According to transition-state theory on ωB97M-V//r2SCAN+rVV10, MoO2Cl2 adsorbed on a full inhibitor layer of 1,2,4-triazole (bound by triazole + OH* → C2H2N3* + H2O; 3.4 per nm²), less one molecule per cell, on amorphous SiO2 with 4.1 OH per nm² (1.45 nm² cell) (remark: not checked against measurements; one patch of a glass that a learned potential made; the slab has a lower form; with estimated vibrations) has a Arrhenius activation energy of molecular desorption (400 °C) of 1.14 eV, a log10 of the rate constant of molecular desorption in s⁻¹ (250 °C) of 6.5, a log10 of the rate constant of molecular desorption in s⁻¹ (400 °C) of 9.0 and a log10 of the rate constant of molecular desorption in s⁻¹ (550 °C) of 10.5.